crystal	symmetry	system	method	remark	result
Ni in place of one Ta atom 3.3 Å below the N-terminated ε-TaN(10-11) surface	-	-	rev-vdW-DF2	this method missed its lab check on pure metals	substitution energy (Ni taken from ferromagnetic solid Ni, Ta returned to solid Ta) 3.18 eV
beta-Ga2O3	C2/m	Au on Ga's site, octahedral Ga site, neutral	HSE06	-	on-site force constant of Au (softest direction) 16.8 eV/Å²; on-site force constant of Au (intermediate direction) 39.2 eV/Å²; on-site force constant of Au (stiffest direction) 40.7 eV/Å²
the reaction chd* → cyclo[CH2CHCHCHCHCH]* + H* on Al/Ru-terminated RuAl(110)	-	chd: 1,3-cyclohexadiene	harmonic transition-state theory on RPBE//rev-vdW-DF2	-	log10 of the forward rate constant in s⁻¹ (200 °C) 10.4; log10 of the forward rate constant in s⁻¹ (300 °C) 10.7; log10 of the forward rate constant in s⁻¹ (400 °C) 11.0; log10 of the backward rate constant in s⁻¹ (300 °C, per site at unit coverages) 7.1; log10 of the reaction probability per collision from the gas (300 °C) -1.1
bixbyite In2O3	Ia-3	C on O's site next to Ti on In's site, charge +2, C1 symmetry, local vibrational mode: the highest of 2, mainly a stretch of O-C	PBEsol at r2SCAN's lattice	its lab check passed, but had no case like this	harmonic wavenumber 1059 cm-1
HfSiO4	I41/amd	Al on Si's site next to Al on Si's site, charge -1, spin 1/2, about Cs symmetry, nucleus: Al with 4 O at 1.70 to 1.81 Å, part of the defect, 1.81 Å from the atom with the most spin	PBEsol on HSE06 geometries	this charge is never the stable one; the isotropic part lacks core polarization	isotropic ²⁷Al hyperfine coupling a -16.9 MHz; axial ²⁷Al hyperfine coupling b (A∥ = a + 2b) 0.73 MHz
a single Mn adatom on Rh(100)	-	-	transition-state theory on r2SCAN+rVV10	this method missed its lab check on barriers	rate per path of hopping in the easiest direction (25 °C) 49 s⁻¹; rate per path of hopping in the easiest direction (100 °C) 7400 s⁻¹; rate per path of hopping in the easiest direction (250 °C) 2.2e+06 s⁻¹; rate per path of hopping in the easiest direction (400 °C) 5.3e+07 s⁻¹
hydroxylated α-cristobalite SiO2(101) (single silanols, 4.9 OH/nm²)	-	band of the Si-O stretch of OH bonded to Si (mixed with the bend of OH bonded to Si; motion of the slab's own bonds; one mode per cell) at the reacting site before the step O-MoCl3(OH)* + H2O → O-MoCl2(OH)2* + HCl (earlier: MoCl5 binds at O-H and loses Cl as HCl, then H2O replaces the grafted group's Cl with OH, releasing HCl), cell covering 1.6 square nanometres	GGA-PBEsol	-	mean length of the stretching bonds 1.630 Å
InP	F-43m	substitutional Te on the P site at the In-core 30° Shockley partial, Burgers vector 1/6⟨112⟩, line along ⟨110⟩, glide plane (111), core structure: glide set, with its core atoms paired along the line, one defect per 16.7 Å of line	HSE06 on r2SCAN geometries	the same calculation in r2SCAN missed its lab check in Si; includes the potential of a charged line, which depends on the cell	binding energy to the dislocation (positive if they attract, charge +1) 0.38 eV
3C-SiC (F-43m) with Pb on 1.56% of the C sites (7.6×10²⁰ cm⁻³)	-	periodic array of neutral dopants, at the undoped r2SCAN lattice, no spin-orbit coupling	LAK on r2SCAN geometries	not checked against measurements	calculated mean energy of the lowest impurity band in the gap (above the valence band edge) 0.94 eV; calculated bottom of the lowest impurity band in the gap (above the valence band edge) 0.77 eV; calculated top of the lowest impurity band in the gap (above the valence band edge) 1.43 eV; filling of the lowest impurity band in the gap 100 %; share on Pb of the lowest impurity band in the gap 33 %; share on Pb's neighbors of the lowest impurity band in the gap 23 %
the reaction Al(CH3CH(CH2)CH3)3Br* + TaBr4* → Al(CH3CH(CH2)CH3)2Br* + Ta(CH3CH(CH2)CH3)Br4* on Al-terminated Al3Ta(110)	-	-	harmonic transition-state theory on r2SCAN+rVV10//rev-vdW-DF2	the same calculation in rev-vdW-DF2 missed its lab check on barriers; a much lower path may exist	log10 of the forward rate constant in s⁻¹ (200 °C, per site at unit coverages) -8.4; log10 of the forward rate constant in s⁻¹ (300 °C, per site at unit coverages) -4.9; log10 of the forward rate constant in s⁻¹ (400 °C, per site at unit coverages) -2.4; log10 of the backward rate constant in s⁻¹ (300 °C, per site at unit coverages) -0.5
C on O's site with added H near the interface of amorphous HfO2 on amorphous InGaZn4O7	-	0.2 Å into the amorphous HfO2 from interface 1	HSE06	one site in one model; one charge is only metastable; the passivant doesn't stay bonded at the defect; includes a wider rearrangement of the stack; its depth differs with its charge; this method missed its lab check	transition level above valence band of amorphous InGaZn4O7 (+1/0) 4.02 eV
amorphous InGaZnO_x (In/Ga/Zn molar ratio 2/1/3)	-	Zn atom (bonded to 4 O; 3.24 Å from the defect) at an O vacancy holding one H (charge +1; as H on metal; the missing O was bonded to 2 In, 1 Ga and 1 Zn; nearest metals Ga at 1.7 Å, In at 2.2 Å, In at 2.5 Å, Zn at 2.5 Å and Ga at 3.2 Å)	r²SCAN	such values missed their lab check; a learned potential made the glass; the sign means little, as η is near 1	quadrupole coupling C_Q of ⁶⁷Zn 29.4 MHz; field-gradient asymmetry η 0.92
near-interface Si dangling bond backed by three O, SiO2 on Si(001)	-	3.1 Å into the amorphous SiO2 from interface 1, total charge 0, reaction: Si-F + H2O → Si-OH + HF	HISS + transition-state theory with a kT/h prefactor	one path at one site in one model; not checked against measurements	log10 of the zero-point-corrected forward rate per second (at 125 °C) -4.5; log10 of the zero-point-corrected forward rate per second (at 400 °C) 2.9; log10 of the zero-point-corrected reverse rate per second (at 125 °C) 0.4; log10 of the zero-point-corrected reverse rate per second (at 400 °C) 5.7
sinoite (Si2N2O)	-	substitutional Cr impurity at the Si site, charge -2, spin 2, about C1 symmetry, nucleus: O with 1 Si at 1.58 Å and 1 Cr at 1.90 Å, 1.9 Å from the atom with the most spin	HSE06	-	principal ¹⁷O hyperfine value (smallest in size) -0.41 MHz; principal ¹⁷O hyperfine value (middle in size) 0.57 MHz; principal ¹⁷O hyperfine value (largest in size) 4.34 MHz; core-polarization part of the isotropic ¹⁷O hyperfine coupling 0.98 MHz
Ni3Si	Pm-3m	Cl bound to the Ni vacancy, vacancy creation plus Cl insertion beside 4 Ni and 4 Si, HCl dissociating to supply Cl and give off H2, removed Ni at the pure element's chemical potential	r²SCAN	not checked against measurements	solution energy (without zero-point energy) 4.97 eV; solution energy (with zero-point energy) 4.98 eV
CoSi	P213	free-standing (111) nanofilm (thickness 0.76 nm), non-symmetric slab of 12 atomic layers, top terminated by Co at 0.71 Å above the next Si plane, ordered H adsorbate layer at 3 atoms/nm² on that face, 300 K, conduction along [10-1]	r²SCAN	not checked against measurements; magnetic here, unlike the bulk, perhaps spuriously; functionals differ widely on its moments; very sensitive to the Fermi level	ballistic conductance per width (Fermi level shifted by -0.2 eV) 1.72 G₀/nm; ballistic conductance per width (Fermi level shifted by -0.1 eV) 1.43 G₀/nm; ballistic conductance per width (Fermi level shifted by +0.1 eV) 0.754 G₀/nm; ballistic conductance per width (Fermi level shifted by +0.2 eV) 2.02 G₀/nm
breaking of the Cd-S bond in a cluster model of CdS, Cd(OH)(H2O)2-SH, on reaction with HF in the aqueous phase	-	with 3 extra explicit water molecules and 1 M etchant, route where the new group first attaches to the metal	r2SCAN-D4/SMD//B3LYP-D4	this method missed its lab check; the change with temperature is unreliable; the metal has fewer neighbors than in many solids, so may react far more easily than its film; the metal may hold too few waters; ωB97M-V's barriers on metals are below measured ones	log10 of the Eyring rate per bond in s⁻¹ (80 °C, 1 mol/L of etchant) 3.8
amorphous Ga-Zn oxide (Ga:Zn = 5:1)	-	Ga atom (bonded to 4 O; 3.44 Å from the defect) at interstitial H (charge -1; as a hydroxyl; nearest metals Ga at 2.4 Å, Ga at 2.5 Å, Ga at 2.6 Å, Ga at 3.1 Å and Ga at 3.2 Å)	r²SCAN	such values missed their lab check; a learned potential made the glass; metals trap two of the electrons; includes a lasting rearrangement of the glass	quadrupole coupling C_Q of ⁷¹Ga -10.5 MHz; field-gradient asymmetry η 0.79
I/Ru(10-10) with 8.7 I atoms nm⁻² adsorbed on the originally clean surface	-	simulation cell with a 0.92 nm² cross-section parallel to the surface	RPBE//r2SCAN+rVV10	its electronic state is in doubt; r2SCAN+rVV10 missed its lab check on level shifts; r2SCAN+rVV10's magnetism here may be an artefact	work function 4.65 eV; change in work function from the unmodified surface 0.08 eV
unmodified AlN (10-10) surface	-	ordered monolayer of the carboxylic acid C5H10O2 (R-COOH → RCOO* + H*, R = butyl, H* on a surface anion), 4.32 molecules per square nanometre, with 2 in the computational cell	optB88-vdW on rev-vdW-DF2 geometries	this kind of calculation missed its lab check; such changes were mostly too negative	change in work function on coating (the step in the vacuum level, with no band bending) -0.81 eV
reaction (MeCp)* → cyclo[C(CH2)CHCHCHCH]* + H* on Si-terminated HfSi(210) (axes b < c < a)	-	-	RPBE//rev-vdW-DF2	-	activation barrier from the adsorbed reactant 1.30 eV
bare Ni(111)	-	ordered monolayer of the amine C10H6F17N (R-NH2 → RNH2*, R = 1H,1H,2H,2H-perfluorodecyl), 2.4 molecules per nm², 1 per cell	optB88-vdW on rev-vdW-DF2 geometries	this kind of calculation missed its lab check; such changes were mostly too negative; noisy by about 0.05 eV	change in work function on coating -1.15 eV
CH3CCHC(CH2)O* → CH2CCHC(CH2)O* + H* on η2-CuAl(001) (Al/Cu-terminated, axis convention b < c < a)	-	-	r2SCAN+rVV10//rev-vdW-DF2	the same calculation in rev-vdW-DF2 missed its lab check	activation barrier from the adsorbed reactant 1.41 eV
aqueous conversion of [WO(C6H4O2)2(OH)]⁻ (distorted octahedral, singlet, ligand bound by 4 phenolic O) to [WO2(C6H4O2)(C6H6O2)(OH)]⁻ (octahedral, singlet, ligand bound by 2 phenolic O and 1 phenolic OH, protonated at coordinated phenolic O and phenolic O)	-	balanced by liquid water; ligand, in any protonation state: catecholate	LC-ωPBE-D3(BJ)/SMD//B3LYP-D4 with no outer waters	not checked against measurements	standard Gibbs energy change at 25 °C 12.7 kJ/mol
second transition state in the aqueous cleavage of the Hf-N bond of Hf(OH)3-NHHf(OH)3 (a cluster model of the oxidised surface of a nitride of Hf) by HF2⁻	-	3 further explicit waters, etchant at 1 mol/L, a path on which the metal first binds the new group; at this point: Hf-F forms	ωB97M-V/SMD//B3LYP-D4	-	Hf-N Wiberg bond order (bond to the leaving group) 0.45; intrinsic atomic orbital charge on the central Hf 1.73 e; intrinsic atomic orbital charge on the leaving N -0.99 e; Hf-F Wiberg bond order (forming bond) 0.13
clean β-Si3N4(0001) slab	-	F atom (bonded to Si of the surface; F-surface Si 1.57 Å) of the adsorbed product of the step WF5* → WF4* + F* (earlier: WF6 dissociates at its bond to F), adsorbed at an areal density of 0.67/nm²	r2SCAN ΔSCF on r2SCAN+rVV10 geometries	not checked against measurements; the surface is metastable, as it has a lower form; the product may have lower forms	core-level F 1s binding-energy shift (relative to F bonded to W in gaseous WF6) -2.54 eV; initial-state part of the F 1s shift (relative to F bonded to W in gaseous WF6) -2.12 eV; final-state (screening) part of the F 1s shift (relative to F bonded to W in gaseous WF6) -0.42 eV
HfZrO4	Pc	Au on Hf's site, net spin 0 μB at charge -3 and 1 μB at charge -4	HSE06	it has rearranged away from the named sites; one charge is never the lowest (negative U); the host also self-traps holes; such values missed their lab check	emission width at 0 K (hole capture at charge -4) 0.45 eV
ZnTe (F-43m) with a substitutional indium concentration of 1.1×10²¹ cm⁻³ (6.25% of the zinc sublattice)	-	neutral dopants in a periodic supercell, lattice constants fixed at the undoped r2SCAN+rVV10 values, without SOC	TASK on r2SCAN geometries	not checked against measurements	energy of the conduction valley at L relative to the band edge (undoped host) 0.263 eV
3C-SiC	F-43m	interstitial Cu, charge +1	PBEsol (partly with r2SCAN force constants) + T-matrix	not checked against measurements; the defect's scattering is probably a little low; a charged defect's resonance can depend on the cell's size	lowest resonant phonon-scattering frequency (sharp or broad, from the scattering phase shifts) 4.8 THz
aqueous-phase oxidation of SiH3-GeH3 (a model cluster for SiGe) with H2SO5 at the Si-Ge bond	-	3 extra waters included explicitly, relative to the preassociated etchant at 1 M, single-step oxidation path	ωB97M-V/SMD//B3LYP-D4	this method missed its lab check; the change with temperature is unreliable; ωB97M-V's barriers for Ge and SiGe are far above those from measured etch rates	Gibbs energy barrier at 80 °C (largest rise from the reactants or any minimum reached first) 143.2 kJ/mol; log10 of the Eyring rate per bond in s⁻¹ (80 °C, 1 mol/L of preassociated etchant) -8.3; Gibbs energy barrier at 130 °C (largest rise from the reactants or any minimum reached first) 151.9 kJ/mol; log10 of the Eyring rate per bond in s⁻¹ (130 °C, 1 mol/L of preassociated etchant) -6.8
(001) SnF4 surface	-	ligand transfer F* + Ga(CH3)3 → CH3* + GaF(CH3)2, which hands CH3 to a top Sn atom (originally bonded to 6 F), simulation cell with a 1.65 nm² cross-section parallel to the surface	r2SCAN+rVV10	not checked against measurements; its electronic state is in doubt	adsorption energy before reaction (negative if bound) -0.56 eV
Al0.67Sc0.33N in the NaCl (B1) structure containing 4.17% zinc and 4.17% silicon on the metal sites	-	stress-free, Al28Sc16Si2Zn2N48 SQS supercell, one configuration	GGA-PBEsol	the same calculation in r2SCAN+rVV10 missed its lab check	energy relative to the wurtzite phase 67.2 meV per formula unit